Calculated properties

| Compound | Symmetry | Case | Theory | Remark | Result |
|---|---|---|---|---|---|
| ScAgSn | Pnma | no spin | r2SCAN | - | density 7.02 g/cm³; cohesive energy 3.87 eV/atom; states at Fermi level 0.145 per eV per atom |
| Al2 Ga2 Nd1 | I4/mmm | - | r2SCAN | 4f levels left out | calculated band gap 0.00 eV |
| Ca1 Cl1 O2 Sb1 | Cmcm | - | r2SCAN | - | formation energy -2.28 eV per atom |
| Au1 La1 O6 Se1 | C2/m | - | HSE06 | - | calculated band gap 3.53 eV |